1. Ca2PbSnO6, (010)-oriented film, about 12 Å thick (on the ordered crystal's own axes): DFT (PBEsol) electron affinity (EA) 5.2 eV
2. NaAgF2 (100) (C2/m), 5.4 Å film: HSEsol electron affinity (EA) 3.1 eV
3. KAg2PSe4 (100) (I-42m), 3.4 Å film: r2SCAN+rVV10 electron affinity (EA) 3.3 eV
4. Cu2GeS2Se (010) (Imm2), 11.2 Å film: r2SCAN meta-GGA electron affinity (EA) 4.5 eV
5. SnZnTe2 (P63mc), sheet, 1 layer: optB86b-vdW (remark: doubtful) electron affinity (EA) 4.7 eV
6. CdInPS (11-20) (R3m), 8.3 Å film: HSE03 electron affinity (EA) 3.8 eV
7. Ga4N3As (010) (Cm), 8.4 Å film: r2SCAN meta-GGA electron affinity (EA) 4.2 eV
8. ordered PbS0.2Te0.8 (11-20) (R-3m), 9.0 Å film: r2SCAN meta-GGA electron affinity (EA) 3.6 eV
9. PtNiSb4 (110) (P2/m), 6.3 Å film: WC electron affinity (EA) 4.5 eV
10. SrCa2O3 (10-10) (P-3m1), 9.0 Å film: r2SCAN meta-GGA electron affinity (EA) 2.3 eV
11. Mg2CdN2 (110) (I4/mmm), 8.8 Å film: HSE06 hybrid DFT electron affinity (EA) 3.3 eV
12. LiCaAs (001) (Pnma), 11.8 Å film: MS0 electron affinity (EA) 1.6 eV
13. GaAlBAs3 (Cm), (010) surface, 7.5 Å film: HSE06 hybrid DFT electron affinity (EA) 4.3 eV
14. ordered In0.6Al0.4P0.8Sb0.2 (11-20) (R3m), 6.2 Å film: r2SCAN meta-GGA electron affinity (EA) 4.7 eV
15. Ba2CN2Br2 (010) (C2/m), 6.9 Å film: DFT-LDA electron affinity (EA) 1.4 eV
16. RbSrCl2Br (101) (P4/mbm), 9.4 Å film: HSE06 hybrid DFT electron affinity (EA) 2.1 eV